Calculated properties

Within DFT-HSE06, Na<sub>2</sub>MnSi<sub>2</sub>O<sub>6</sub> (Pnnm) is found to have a calculated least direct gap of 3.66 eV.
Within r2SCAN+rVV10, C<sub>3</sub>H<sub>6</sub>KNO<sub>5</sub> (P2<sub>1</sub>/c) is found to have a hole mass (at 6° from a) of 2.3 m_e and a hole mass (at 6° from the normal to the ab plane) of 27 m_e.
Within r2SCAN+rVV10, Cs2SbHCl6 (Cm) is found to have an energy above hull of 12 meV/atom, a cohesive energy of 3.02 eV/atom, a density of 3.41 g/cm³ and a formation energy with spin-orbit coupling of -1.560 eV/atom.
Nb<sub>3</sub>Ru<sub>4</sub>Al (P4/mmm) was studied in DFT-r2SCAN, where its mean Bader basin volume (Nb) equals 13.0 Å³, its mean Bader basin volume (Ru) equals 19.2 Å³ and its mean Bader basin volume (Al) equals 6.0 Å³.
Within r2SCAN+U, Ca<sub>2</sub>SnVO<sub>6</sub> (P2<sub>1</sub>/c) is found to have a bulk over shear modulus of 1.90, a longitudinal sound speed of 7.79 km/s, a transverse sound speed of 4.33 km/s, a mean sound speed of 4.83 km/s, a Debye temperature of 635 K and a minimum lattice thermal conductivity of 1.8 W/(m K).
Y<sub>4</sub>InTe<sub>2</sub> (Cmcm) was studied in r2SCAN+rVV10, where its reflectance (450 nm) equals 33 %, its reflectance (550 nm) equals 41 %, its reflectance (633 nm) equals 42 % and its reflectance (650 nm) equals 44 %.
Within DFT-r2SCAN, YMgRh<sub>4</sub>Sb<sub>2</sub> (R-3m) is found to have a field gradient Vzz (Sb) of 12.6 ×10²¹ V/m², a field gradient's asymmetry (Sb) of 0.00, a quadrupole coupling size (Sb) of 165 MHz and a highest NQR line (Sb) of 49.6 MHz.
Within r2SCAN+rVV10, monoclinic UTe₂Cl₂ (C2/m) is found to have a field gradient Vzz (Cl) of 4.32 ×10²¹ V/m², a field gradient's asymmetry (Cl) of 0.92, a quadrupole coupling size (Cl) of 8.53 MHz and a highest NQR line (Cl) of 4.84 MHz.
Within r2SCAN+rVV10, Cs<sub>2</sub>Rb<sub>2</sub>Sb<sub>2</sub>O<sub>5</sub> (Cm) is found to have an electron effective mass of 1.60 m_e.
ZrRhPd<sub>2</sub> (P4/mmm) was studied in DFT-r2SCAN, where its electrons per atom (filled shells, Zr 4d) equals 2.8, its band centre from the Fermi level (filled shells, Zr 4d) equals -2.89 eV, its electrons per atom (filled shells, Rh 4d) equals 8.4, its band centre from the Fermi level (filled shells, Rh 4d) equals -2.18 eV, its electrons per atom (filled shells, Pd 4d) equals 9.2 and its band centre from the Fermi level (filled shells, Pd 4d) equals -3.13 eV.
BeCN<sub>2</sub> (Cm) was studied in r2SCAN+rVV10, where its bulk modulus equals 120 GPa.
V10Ge6B (P-31m) was studied in DFT-r2SCAN (remark: metallic, and in good metals electrons carry most of the heat), where its bulk over shear modulus equals 1.41, its longitudinal sound speed equals 6.86 km/s, its transverse sound speed equals 4.14 km/s, its mean sound speed equals 4.57 km/s, its Debye temperature equals 577 K and its minimum lattice thermal conductivity equals 1.5 W/(m K).